Calculated properties

Task: estimate the r2SCAN meta-GGA result for an O atom (bonded to 3 In and 1 Zn at 1.92 to 2.28 Å) in a-In-Zn-O (cation ratio In:Zn = 1:3) (defect-free, quenched sample 7) (remark: such values missed their lab check; a learned potential made the glass).
Answer: ¹⁷O QCC (C_Q) -1.78 MHz and η (EFG) 0.65

Task: estimate the r2SCAN molecular dynamics result for the recoil ejection of CuN from the surface of initially bare Cu(111), then modified (added N: 6.1 per nm²) (kick along the outward normal to the group CuN as a whole with ligands that it shared with its neighbours, which has 5 Cu-Cu, 1 Cu-N and 3 N-Cu bonds to the surface and whose Cu is outermost, 0.66 nm² cell at 0 K, one trajectory after a recoil of 8.445 eV, the departing fragment being the kicked atoms with any ligands that hung on them, less any that have broken away).
Answer: maximum backward pull on the departing fragment 5.01 eV/Å and Δz of the departing fragment at the maximum restoring force 1.23 angstrom

Q: What does HSE06 on r2SCAN+rVV10 geometries give for non-polar orthorhombic (Pbcn) HfO2 with Al on 6.25% of the cation sites and Ta on 6.25% of the cation sites (clamped to the polar phase's (001) plane at -2% biaxial strain, in its own lowest orientation, one quasi-random Hf28Al2Ta2O64 cell) (remark: not checked against measurements)?
A: The computed band gap (counting any defect levels) is 5.77 eV.

Q: What does binary-encounter-Bethe (BEB) theory on G0W0 levels//ωB97X-D3(BJ) give for gaseous GeMe2(vinyl) (name: dimethyl(vinyl)germanium) (remark: this method missed its lab check)?
A: The maximum total EI cross section is 15.9 Å².

Q: What does HISS give for a Hf–F defect pair (Hf_Si–F_i) in alpha-quartz silica in P3_221 (net spin 0 μB at charge +1 and 1 μB at charge 0, in a metastable form at charge +1) (remark: the same atoms are lower as another defect)?
A: The configuration-coordinate difference ΔQ between the q = +1 and q = 0 equilibrium geometries is 6.30 amu^½ Å and the ΔR_max between charge states +1 and 0 is 0.94 angstrom.

Task: estimate the optB88-vdW//rev-vdW-DF2 result for adsorbed SiH2Cl2 on Si-terminated Mo3Si(110) carrying 17.0 pre-adsorbed O per nm² (1.35 nm² cell) (remark: the same calculation in rev-vdW-DF2 missed its lab check on clean surfaces; the surface itself rearranges; the layer rearranges into a lower form than its reference; it may split as it lands; an adsorbed state may be short-lived; the search may have missed a lower arrangement of the layer; may include a further rebuilding of the surface; it binds differently on the clean surface).
Answer: coverage-induced change in adsorption energy from the clean surface (positive if weaker) 0.91 eV

Task: estimate the r2SCAN meta-GGA result for a Mg–vacancy defect pair (Mg_Al–V_Al) in aluminum nitride (AlN) (net spin 2 μB at charge 0 and 3 μB at charge -1) (remark: the spin is unsure; may be a broken-symmetry spin state; such barriers missed their lab check, and real ones can be far lower).
Answer: classical barrier for hole capture at charge state -1 (configuration-coordinate diagram) 0.13 eV and nonradiative hole capture barrier in the Marcus approximation, charge state -1 before capture 0.12 eV

Q: What does r2SCAN ΔSCF on r2SCAN+rVV10 geometries give for a C atom (bonded to H, 2 C and Ru; one of 3 alike) of intact adsorbed (2,4-dimethylpentadienyl)(ethylcyclopentadienyl)ruthenium on bare Ru(0001) (coverage 0.99 per nm²) (remark: not checked against measurements; partly dissociated, with a bond stretched by over 18%)?
A: The core-level C 1s binding-energy shift (relative to C bonded to H, 2 C and Ru in gaseous Ru(EtCp)(dmpd), a mean over 3 such atoms, after adding the adsorbate-free surface's work function) is -0.22 eV, the initial-state part of the C 1s shift (relative to C bonded to H, 2 C and Ru in gaseous Ru(EtCp)(dmpd), a mean over 3 such atoms, after adding the adsorbate-free surface's work function) is 1.80 eV and the final-state (screening) part of the C 1s shift (relative to C bonded to H, 2 C and Ru in gaseous Ru(EtCp)(dmpd), a mean over 3 such atoms, after adding the adsorbate-free surface's work function) is -2.02 eV.

Q: What does ωB97X-D3(BJ) give for the product complex of the gas-phase ligand exchange SnCl2 + GeH4 → SnHCl + GeH3Cl (singlet)?
A: The Sn–Cl separation for the bond that undergoes scission in the reaction is 2.79 angstrom, the bond order (Mayer) of the Sn–Cl bond broken on going from reactants to products is 0.30, the Ge–H separation for the bond that undergoes scission in the reaction is 3.51 angstrom, the bond order (Mayer) of the Ge–H bond broken on going from reactants to products is 0.00, the distance between the Sn and H atoms that become bonded in the reaction is 1.77 angstrom and the Mayer bond order of the Sn–H bond formed in the reaction is 0.94.

Task: estimate the HSE06 hybrid DFT result for Si,Ce-codoped polar orthorhombic HfO2 (Pca2₁) with 3.12% Si and 3.12% Ce on the cation sites (stress-free, one quasi-random Hf30SiCeO64 cell, single domain, axis 1 the long one and 3 along the polarization as counted from fluorite) (remark: not checked against measurements).
Answer: second-order elastic constant C11 292 GPa, second-order elastic constant C22 370 GPa, second-order elastic constant C33 395 GPa, second-order elastic constant C23 121 GPa, second-order elastic constant C13 79 GPa and second-order elastic constant C12 96 GPa

Task: estimate the transition-state theory on HSE06-D3(BJ)//r2SCAN+rVV10 with a ωB97M-V cluster correction result for the etch step H(g) → H (on the site's neighbour N), with none of the surface's bonds parted (the first reaction of H• near the Si-N back bond (to *NH) of (*N)2(*NH)SiF) on amorphous Si3N4 with F and NH surface densities of 4.3 and 4.3 nm⁻², respectively (near the site: one N that starts bonded to H at 1.01, Si at 1.69 and Si at 1.71 Å, 1.16 nm² cell) (remark: r2SCAN+rVV10 missed its lab check on barriers; another bond may react more easily; its edge-sharing tetrahedra may be unusually reactive; one patch of a glass that a learned potential made; one site of one small amorphous model; semilocal DFT tends to lower or remove radicals' barriers; the surface is metastable, as it has a lower form).
Answer: log10 of the reaction rate per free site in s⁻¹ from the gas phase at 1 Torr and 25 °C -12.6, log10 of the reaction rate per free site in s⁻¹ from the gas phase at 1 Torr and 250 °C -5.1 and log10 of the reaction rate per free site in s⁻¹ from the gas phase at 1 Torr and 600 °C -1.2

Task: estimate the HSE06 hybrid DFT result for a La–H defect pair (La_Zr–H_i) in zirconium silicate (ZrSiO4) in I4_1/amd (in its lowest form at each charge) (remark: not checked against measurements).
Answer: (2+/0) level relative to the valence band maximum 0.19 eV, d(ET − EV)/dp, +2/0 level -3 meV/GPa and pressure dependence of the (+2/0) level depth below EC, d(EC − ET)/dP 30 meV/GPa